A Pb dopant on a Sn site (12-fold site) in Ca₃Rh₄Sn₁₃ in No. 223 (1 in 26) was studied in TPSS (remark: doubtful: it includes the strain energy of another functional's geometry), where its substitution energy equals 0.18 eV. Ga substituting for Sn (site 2 of 2) in Sn3GeO8 in Cmmm (1 in 6) was studied in PET-OMAD-S+D3(BJ) (machine-learned potential), where its substitution energy equals 1.31 eV. Within MACE-MPA-0 (machine-learned potential), a Zr dopant on a La site in LaBi₂ in No. 64 (1 in 8) is found to have a substitution energy of 1.99 eV. A Sb dopant on a Hf site in a sheet of ordered Hf₀.₅Ti₀.₅Se₂ (1 in 6) was studied in DFT-r2SCAN, where its substitution energy equals 4.33 eV. Within MACE-MPA-0 (machine-learned potential), Ga substituting for Si (site 2 of 2) in GeSi5N8 in I-4 (1 in 10) is found to have a substitution energy of 2.21 eV. Within MACE-MPA-0+D3(BJ) (machine-learned potential), an As dopant on a S site in Janus SnSSe in No. 156 (1 in 9) is found to have a substitution energy of 1.47 eV. Within PBE+D3(BJ), an As dopant on a P site in zinc-blende gallium monophosphide in No. 216 (1 in 16) (remark: doubtful: it includes the strain energy of another functional's geometry) is found to have a substitution energy of 0.20 eV. Within PET-OMAD-S (machine-learned potential), a Mo dopant on a Hf site (next to 2 C and 4 N) in TiHf₂C₂N in No. 107 (1 in 10) is found to have a substitution energy of 2.89 eV. Within DFT-PBEsol, a Li dopant on a Cu site in B2 CuPd (1 in 16) is found to have a substitution energy of -0.63 eV. A Ge dopant on an As site (next to 3 Al and 1 Ga) in Ga₂AlAs₃ in No. 156 (1 in 12) was studied in PBE+D3(BJ) (remark: doubtful: it includes the strain energy of another functional's geometry), where its substitution energy equals 1.54 eV. A F dopant on an O site in xenotime yttrium(III) phosphate in No. 141 (1 in 24) was studied in DFT (LDA) (remark: doubtful: it includes the strain energy of another functional's geometry), where its substitution energy equals 2.30 eV. A Ga dopant on a Si site (site 1 of 5) in SnSi₅C₆ in No. 6 (1 in 10) was studied in DFT-PBEsol, where its substitution energy equals 2.25 eV. Within DFT-PBEsol, In substituting for Pt in vacancy-ordered double perovskite Cs2PtBr6 in Fm-3m (1 in 4) is found to have a substitution energy of -1.01 eV. A Bi dopant on a Ge site (site 4 of 5) in ordered Ge₀.₆₂₅Si₀.₃₇₅ in No. 156 (1 in 45) was studied in DFT-PBEsol (remark: doubtful: it includes the strain energy of another functional's geometry), where its substitution energy equals 1.33 eV. An As dopant on a Ge site (7-fold site) in Pt₅NiGe₃Si in No. 38 (1 in 9) was studied in DFT-PBEsol, where its substitution energy equals 0.55 eV. Within DFT-PBEsol, a Mo dopant on a Ta site in ordered Ta₀.₅Nb₀.₅Co₃ in No. 225 (1 in 4) is found to have a substitution energy of 0.75 eV. Within DFT-PBEsol, a Ni dopant on a Ti site in antiferrodistortive strontium titanium trioxide (1 in 8) is found to have a substitution energy of 8.10 eV. An As dopant on a S site (next to 3 W) in ordered W₀.₅Mo₀.₅S₂ in No. 187 (1 in 16) was studied in DFT (LDA) (remark: doubtful: it includes the strain energy of another functional's geometry), where its substitution energy equals 2.35 eV. Within SevenNet-0 (machine-learned potential), Se substituting for P in Al4PAs2Sb in P-42m (1 in 8) is found to have a substitution energy of -0.22 eV. A Nb dopant on a Ta site in hexagonal tantalum diboride (under +0.75% of biaxial strain in the (0001) plane, 1 in 8) was studied in DFT-PBEsol (remark: doubtful: it includes the strain energy of another functional's geometry), where its substitution energy equals -0.30 eV. An As dopant on a P site in beta-BaZn₂P₂ (1 in 10) was studied in DFT-r2SCAN, where its substitution energy equals 0.03 eV. Within PET-OMat-S+D3(BJ) (machine-learned potential), a Ni dopant on a Cu site in copper silver sulfide in No. 63 (1 in 8) (remark: doubtful: it relaxed to a cell whose proportions differ from the given one's by over 8%) is found to have a substitution energy of 0.13 eV. Within MACE-MPA-0 (machine-learned potential), a Cl dopant on an O site in copper monoxide in No. 186 (1 in 18) is found to have a substitution energy of 0.37 eV. A Sc dopant on a Zr site in calcium zirconium trioxide in No. 156 (under +2% of biaxial strain in the (0001) plane (on the ordered crystal's own axes), 1 in 6) was studied in DFT-PBE (remark: doubtful: it includes the strain energy of another functional's geometry), where its substitution energy equals 2.13 eV.